Simulation summary

| crystal | symmetry | system | functional | remark | top zone-centre optical mode [cm^-1] |
|---|---|---|---|---|---|
| Ti2Ir | I4/mcm, no. 140 | - | GAM | without LO-TO splitting | 246 |
| ScZnGaAl | Pmmm, no. 47 | - | DFT (LDA) | without LO-TO splitting | 330 |
| B20 MnGe | - | - | PET-OMat-S (machine-learned potential) | without LO-TO splitting | 290 |
| Sr2FeAuP2 | P-6m2, no. 187 | - | PET-OMat-S (machine-learned potential) | not the ground state; without LO-TO splitting | 278 |
| MgHfRuPt | F-43m, no. 216 | - | BEEF-vdW | without LO-TO splitting | 292 |
| Mo3Cu2 | I4/mmm, no. 139 | - | DFT-PBEsol | without LO-TO splitting | 243 |
| HgZn4S5 | I-4, no. 82 | ε_biax = +1.6% in the (001) plane, all other strains zero | DFT-PBEsol | without LO-TO splitting | 310 |
| Ga4AlP4Sb | Imm2, no. 44 | (001) plane strained biaxially by -3% | DFT-PBEsol | without LO-TO splitting | 456 |